Zn0.53Ga0.47O1.23 glass; r2SCAN (remark: a learned potential made the glass); static dielectric constant ε_0: 12.262